DFT results

(101) surface of α-cristobalite SiO2 with a single-silanol density of 4.9 nm⁻², C atom (in C2H6In; bonded to 3 H and In; one of 2 alike) of the adsorbed product of the step O-H* + InMe3 → O-InMe2* + CH4, coverage 0.61 per nm² | r²SCAN on r²SCAN+rVV10 geometries (remark: the product may have lower forms) | Bader charge of C (ground state) -0.39 e | Bader charge of C (with the core hole, counting its charge) -1.20 e | adsorbate's gain of Bader electrons with the core hole (which overstates the charge transfer) 0.11
amorphous Si3N4 (NH2: 4.3 nm⁻², NH: 4.3 nm⁻²), C atom (in CH3; bonded to 3 H, and to Si of the surface) of reacted InMe3 (split into C2H6In (on N) and CH3 (on Si)), coverage 0.86 per nm² | r²SCAN on r²SCAN+rVV10 geometries (remark: one small patch, and a learned potential made the glass; the surface is metastable, as it has a lower form; other products may be lower) | Bader charge of C (ground state) -0.73 e | Bader charge of C (with the core hole, counting its charge) -1.42 e | adsorbate's gain of Bader electrons with the core hole (which overstates the charge transfer) 0.22
bare RuAl(110), C atom (bonded to H, 2 C and Co; one of 6 alike) of intact adsorbed CoCp2, coverage 1.00 per nm² | r²SCAN on r²SCAN+rVV10 geometries (remark: partly dissociated, with a bond stretched by over 18%; at best metastable, as a reacted form is lower) | Bader charge of C (ground state) -0.08 e | Bader charge of C (with the core hole, counting its charge) -1.25 e | adsorbate's gain of Bader electrons with the core hole (which overstates the charge transfer) 0.92 | range of the initial-state C 1s shifts over the like atoms (highest less lowest) 0.15 eV
4H-silicon carbide, N–C defect pair (N_i–C_i), 4H polytype, charge +1, on the Si site with 4 C at 1.89 to 1.90 Å and the C site with 4 Si at 1.88 to 1.90 Å | r2SCAN | Bader charge of C (mean over 2 atoms 3.9 Å from the defect's centre) -2.73 e
Ru(0001)-p(2×2)-O (θ = 1/4, hcp sites), C atom (in C4H12N2Si; bonded to 3 H and N; C-N 1.46 Å; one of 2 alike) of reacted SiH2(NMe2)2 (split into C4H12N2Si (on O and Ru) and 2 × H (on Ru)), coverage 0.99 per nm² | r²SCAN on r²SCAN+rVV10 geometries (remark: other products may be lower; the hole is probably overscreened in this small cell) | Bader charge of C (with the core hole, counting its charge) -0.77 e | adsorbate's gain of Bader electrons with the core hole (which overstates the charge transfer) 0.40
bare α-Al2O3(0001), C atom (in C2H5; bonded to 2 H and C, and to Al of the surface) of reacted ZnEt2 (split into C2H5Zn (on O) and C2H5 (on Al)), coverage 0.73 per nm² | r²SCAN on r²SCAN+rVV10 geometries (remark: other products may be lower) | Bader charge of C (ground state) -0.63 e | Bader charge of C (with the core hole, counting its charge) -1.29 e | adsorbate's gain of Bader electrons with the core hole (which overstates the charge transfer) 0.18
gaseous benzotriazole, C atom (bonded to N and 2 C; C-N 1.38 Å, C-C 1.40 to 1.41 Å), isolated molecule | r²SCAN on r²SCAN+rVV10 geometries | Bader charge of C (ground state) 0.40 e | Bader charge of C (with the core hole, counting its charge) -0.82 e
clean (110) surface of molybdenum, C atom (bonded to 3 H and Si; one of 3 alike) of intact adsorbed SiMe3(OMe), coverage 0.89 per nm² | r²SCAN on r²SCAN+rVV10 geometries (remark: the hole is probably overscreened in this small cell; a charge-transfer final state, so the main line may lie higher) | Bader charge of C (with the core hole, counting its charge) -1.42 e | adsorbate's gain of Bader electrons with the core hole (which overstates the charge transfer) 0.53
amorphous HfO2 with 6.7 OH per nm², C atom (in CH3O3S; bonded to 3 H and S) of reacted MeSO3H (split into CH3O3S (on Hf) and H (on O)), coverage 0.84 per nm² | r²SCAN on r²SCAN+rVV10 geometries (remark: one small patch, and a learned potential made the glass; other products may be lower) | Bader charge of C (ground state) -0.13 e | Bader charge of C (with the core hole, counting its charge) -1.18 e | adsorbate's gain of Bader electrons with the core hole (which overstates the charge transfer) 0.11
bare Si(100) in the p(2×2) buckled-dimer reconstruction, C atom (in C9H24HfN3; bonded to 3 H and N; one of 3 alike) of the adsorbed product of the step Hf(NEtMe)4 → Hf(NEtMe)3* + NEtMe*, coverage 0.85 per nm² | r²SCAN on r²SCAN+rVV10 geometries (remark: the product may have lower forms) | Bader charge of C (ground state) 0.35 e | Bader charge of C (with the core hole, counting its charge) -0.81 e | adsorbate's gain of Bader electrons with the core hole (which overstates the charge transfer) 0.21 | range of the initial-state C 1s shifts over the like atoms (highest less lowest) 0.14 eV
clean TiN(100), C atom (bonded to O and Co) of intact adsorbed CoCp(CO)2, coverage 0.86 per nm² | r²SCAN on r²SCAN+rVV10 geometries (remark: partly dissociated, with a bond stretched by over 18%) | Bader charge of C (ground state) 0.79 e | Bader charge of C (with the core hole, counting its charge) 0.15 e | adsorbate's gain of Bader electrons with the core hole (which overstates the charge transfer) 0.86
bare CoSi2(111), ending in a Si-Co-Si trilayer, C atom (bonded to 3 H and C; C-C 1.52 Å) of intact adsorbed acetylacetone (enol), coverage 0.91 per nm² | r²SCAN on r²SCAN+rVV10 geometries | Bader charge of C (ground state) -0.01 e | Bader charge of C (with the core hole, counting its charge) -1.12 e | adsorbate's gain of Bader electrons with the core hole (which overstates the charge transfer) 0.53
Ir(111), with a quarter layer of O in fcc hollows (2×2), C atom (bonded to 3 H and Pt; 5.4 Å above the adsorbate-free surface's top heavy atom) of intact adsorbed Pt(MeCp)Me3, coverage 0.98 per nm² | r²SCAN on r²SCAN+rVV10 geometries | Bader charge of C (ground state) -0.05 e
amorphous InGaZnO4 surface with OH at an areal density of 6.9 nm⁻², C atom (in CH4GaO; bonded to 3 H and Ga) of the adsorbed product of the step O-GaMe2* + H2O → O-GaMe(OH)* + CH4 (earlier: GaMe3 binds at O-H and loses Me as CH4), coverage 0.86 per nm² | r²SCAN on r²SCAN+rVV10 geometries (remark: one small patch, and a learned potential made the glass; the surface is metastable, as it has a lower form; the product may have lower forms) | Bader charge of C (ground state) -0.45 e | Bader charge of C (with the core hole, counting its charge) -1.21 e | adsorbate's gain of Bader electrons with the core hole (which overstates the charge transfer) 0.23
Si0.5Ge0.5(100) with every Si–Ge dimer saturated by OH (on Si) and H (on Ge), adjacent dimers in a row oppositely oriented, C atom (in C5H8O2; bonded to O and 2 C) of reacted acetylacetone (enol) (inserted into a surface Ge-Si bond), coverage 0.82 per nm² | r²SCAN on r²SCAN+rVV10 geometries (remark: one random arrangement of the alloy; other products may be lower; less sure, as electrons probably drifted into a level that the hole pulls down) | Bader charge of C (with the core hole, counting its charge) -0.60 e | adsorbate's gain of Bader electrons with the core hole (which overstates the charge transfer) 0.29
clean (111) surface of rhodium, C atom (in C2H5Zn; bonded to 3 H and C) of the adsorbed product of the step ZnEt2 → ZnEt* + Et*, coverage 1.01 per nm² | r²SCAN on r²SCAN+rVV10 geometries (remark: the product may have lower forms) | Bader charge of C (ground state) 0.04 e | Bader charge of C (with the core hole, counting its charge) -1.08 e | adsorbate's gain of Bader electrons with the core hole (which overstates the charge transfer) 0.53